DFT results

r2SCAN meta-GGA gives the Ba-Rh-Sn compound Ba2Rh3Sn in R-3m an average Bader volume of Ba of 23.0 Å3, an average Bader volume of Rh of 21.9 Å3 and an average Bader volume of Sn of 20.9 Å3.

r²SCAN+rVV10 gives the potassium cerium bismuth sulfide K3CeBi2S6 in C2/m a me* of 1.20 m0.

r2SCAN meta-GGA predicts that the Ta-Nb-Mo compound Ta3Nb2Mo in P2_1/m has a volume-specific absorption cross-section σ_abs/V of a small sphere in H₂O (400–700 nm) of 13 μm²/μm³ and a volume-specific absorption cross-section σ_abs/V of a small sphere in H₂O (700–1350 nm) of 4.5 μm²/μm³.

r2SCAN meta-GGA predicts that the Pr-Pd-Zn compound PrPdZn in P-62m has a hyperbolic bandwidth of 0.00 eV and a mean imaginary dielectric constant ε₂ due to interband transitions at wavelengths of 800 to 2500 nm of 42.

r2SCAN meta-GGA gives the Ca-Eu-Rh-Sn compound CaEuRh2Sn4 in Amm2 a ΔHf of -0.71 eV atom⁻¹.

r²SCAN+rVV10 predicts that the barium ruthenium arsenide BaRuAs in P4/nmm (remark: metallic, and in good metals electrons carry most of the heat) has a r²SCAN Wiedemann-Franz electronic thermal conductivity κel at 300 K of 13 W/mK, a bulk-to-shear modulus ratio of 1.81, a vl of 3.14 km/s, a shear wave velocity of 1.77 km/s, a Debye-averaged speed of sound of 1.97 km/s, a θD of 192 K and a glass limit of κ_lat of 0.40 W/mK.

r²SCAN+rVV10 gives the manganese palladium telluride MnPd2Te6 in C2/m (remark: elastically unstable) a density ρ of 7.15 g/cm³.

r2SCAN meta-GGA predicts that the La-Pd-Cu compound LaPd2Cu in R-3m has a volume-specific absorption cross-section σ_abs/V of a small sphere in H₂O (400–700 nm) of 17 μm²/μm³ and a volume-specific absorption cross-section σ_abs/V of a small sphere in H₂O (700–1350 nm) of 6.5 μm²/μm³.

r2SCAN meta-GGA gives the cesium rubidium iridium fluoride CsRbIrF6 in P312 an average Bader volume of Cs of 38.3 Å3, an average Bader volume of Rb of 26.2 Å3, an average Bader volume of Ir of 12.4 Å3 and an average Bader volume of F of 17.0 Å3.

r2SCAN meta-GGA predicts that the La-Ir-In compound La8IrIn2 in C2/m (remark: metallic, and in good metals electrons carry most of the heat) has a bulk-to-shear modulus ratio of 2.95, a vl of 2.92 km/s, a shear wave velocity of 1.41 km/s, a Debye-averaged speed of sound of 1.59 km/s, a θD of 149 K and a glass limit of κ_lat of 0.32 W/mK.

r2SCAN meta-GGA predicts that the Ta-Pd-Pt compound TaPd4Pt in C2/m has a mean Bader effective charge QB of Ta of 1.65 e, a mean Bader effective charge QB of Pd of -0.28 e and a mean Bader effective charge QB of Pt of -0.53 e.

r²SCAN+rVV10 gives the rubidium titanium bromide Rb3TiBr7 in Cm an average volume per atom of 35.6 A^3/atom.